* MoWS$_{2}$Te$_{2}$ (P3m1), neutral lithium at an interstitial site, calculated in a cell of 24 atoms: rev-vdW-DF2 largest displacement of a host atom 0.081 Å
* CuAl (R$\bar{3}$m), (10$\bar{1}$0) face, t$_{film}$ = 6.4 Å: PET-MAD-S 1.6 (machine-learned potential) surface energy γ 1.20 J/m2